Computed values

formula  symmetry  case  method  remark  result
bromine replacing one silicon atom in the topmost atomic plane of the cobalt/silicon-terminated (110) surface of CoSi2  -  Br relaxes off the site  rev-vdW-DF2  this method missed its lab check on pure metals  E_f(Br_Si) vs. HBr(g) − 0.5 H2(g) and solid Si -0.11 eV; energy of the impurity at this site relative to the same kind of site 3.8 Å deep (negative means more stable here) -3.23 eV
(110) NiF2 surface  -  reaction NiH* + F* + H2(g) → NiH2* + HF(g) at a top Ni atom (originally bonded to 5 F), 1.20 nm² cell  r²SCAN+rVV10  not checked against measurements  reaction energy ΔE for taking up the ligand 1.36 eV
TaCl5 adsorbed on hydroxylated wurtzite ZnO(10-10), with 3.0 terminal OH, 3.0 bridging OH and 3.0 H2O per nm²  -  coverage 0.75 per nm², intact  r²SCAN+rVV10  not checked against measurements; a bond of the surface opens  adsorption energy (negative if bound) -2.58 eV
diamond cubic Si  Fd-3m  Au on a lattice site neighboring the vanadium interstitial, charge +2, spin 1, about C2v symmetry, nucleus: Si with 3 Si at 2.35 to 2.39 Å, 1 V at 2.45 Å and 1 Au at 2.48 Å, 2.45 Å from the atom with the most spin, mean of 2 alike  DD-PBE0 on HSE06 geometries  the isotropic part lacks core polarization  isotropic HFCC of ²⁹Si 30.0 MHz; axial component b of the ²⁹Si hyperfine tensor (A∥ = a + 2b) 5.56 MHz